First-principles data

Calculations on LiCu7P8N16(103) surface in I-4 with DFT-r2SCAN (remark: may be polar) yield an E_surf of 1.7 J/m2.

With r²SCAN+rVV10, we obtain for CdZn3Se4(110) surface in I-42m an E_surf of 0.5 J/m2.

Calculations on AgCd2AlTe4(110) surface in I-42m with DFT-r2SCAN yield an E_surf of 0.3 J/m2.

Calculations on LaPd2Cu(211) surface in Pnma with DFT-r2SCAN yield an E_surf of 1.2 J/m2.

With r²SCAN+rVV10, we obtain for Cu2MgSiTe4(101) surface in I-42m an E_surf of 0.5 J/m2.

Calculations on Ga(NO2)(NO3)4(121) surface in I-4 with r²SCAN+rVV10 (remark: may be polar) yield an E_surf of 0.2 J/m2.

Calculations on NaGdO2(001) surface in I4_1/amd with DFT-r2SCAN yield an E_surf of 0.8 J/m2.

Calculations on Mg3ZnN(310) surface in Pm-3m with DFT-r2SCAN yield an E_surf of 1.1 J/m2.

Calculations on YAlTeO6(10-10) surface in P-31c with DFT-r2SCAN yield an E_surf of 1.4 J/m2.

Calculations on ScNbN2(110) surface in P4/mmm with r²SCAN+rVV10 yield an E_surf of 1.7 J/m2.

Calculations on LiNiSbO4(110) surface in Imma with DFT-r2SCAN (remark: may be polar) yield an E_surf of 1.2 J/m2.

With DFT-r2SCAN, we obtain for the (130) surface of La3Ni3Al in Cmcm (no spin) an E_surf of 0.9 J/m2.

Calculations on Nb4FeP(332) surface in I422 with DFT-r2SCAN yield an E_surf of 2.5 J/m2.

Calculations on Hf15ReO32(010) surface in P1 with DFT-r2SCAN (remark: may be polar) yield an E_surf of 1.8 J/m2.

With DFT-r2SCAN, we obtain for Ti3Pd(110) surface in Pm-3n an E_surf of 2.2 J/m2.

With r²SCAN+rVV10, we obtain for barium metavanadate(011) surface in C222 (remark: may be polar) an E_surf of 0.7 J/m2.

With DFT-r2SCAN, we obtain for the (20-21) surface of Nb2PtAl3 in P63/mmc an E_surf of 2.2 J/m2.

With DFT-r2SCAN, we obtain for Ni4Cu4Zn(110) surface in I4/mmm an E_surf of 1.9 J/m2.

With DFT-r2SCAN, we obtain for CuGeAsTe(11-26) surface in R3m an E_surf of 0.4 J/m2.

With DFT-r2SCAN, we obtain for MgZr2Be2(111) surface in P4/mbm an E_surf of 2.0 J/m2.

Calculations on Nb5InC2(013) surface in Immm with DFT-r2SCAN yield an E_surf of 2.1 J/m2.

With DFT-r2SCAN, we obtain for AgCd2AlO4(120) surface in Pmn2_1 an E_surf of 0.8 J/m2.

Calculations on the (0001) surface of Na6CuGe2 in R-3m with DFT-r2SCAN yield an E_surf of 0.3 J/m2.

Calculations on silicon dicarbodiimide(110) surface in Pn-3m with r²SCAN+rVV10 yield an E_surf of 1.0 J/m2.

Calculations on Bi2Ga4S9(100) surface in P2_1/m with r²SCAN+rVV10 yield an E_surf of 0.5 J/m2.

With r²SCAN+rVV10, we obtain for La3Pt4Al7(112) surface in C2/m an E_surf of 1.3 J/m2.

Calculations on ZnIn2SnO6(10-14) surface in R3 with r²SCAN+rVV10 yield an E_surf of 1.5 J/m2.

Calculations on Sn4Se4Br(130) surface in I4/m with RPBE yield an E_surf of 0.0 J/m2.

Calculations on Cu3AlSe4(102) surface in I-42m with DFT-r2SCAN yield an E_surf of 0.5 J/m2.

Calculations on LiPd2Tl(213) surface in I4/mmm with DFT-r2SCAN yield an E_surf of 1.0 J/m2.

Calculations on cadmium bromide(10-10) surface in P6_3mc with r²SCAN+rVV10 yield an E_surf of 0.3 J/m2.

With DFT-r2SCAN, we obtain for the (011) surface of MnMoN2 in Pbcm (remark: perhaps lowered by a distortion) an E_surf of 2.4 J/m2.